Q: What does r²SCAN give for the Mn-Fe-Pt-Pd compound MnFe8Pt3Pd4 [#99]?
A: The bulk elastic modulus is 182 GPa.

Task: estimate the r²SCAN+D3(BJ) result for yttrium bromide (YBr3) [#148].
Answer: bulk elastic modulus 12 GPa

Task: estimate the PET-OMat-S (machine-learned potential) result for the Fe-Ni-Os-Ir compound Fe2Ni2OsIr7 [#35].
Answer: bulk elastic modulus 261 GPa

Q: What does LDA give for Mg5ZnSSe5 [#146]?
A: The bulk elastic modulus is 56 GPa.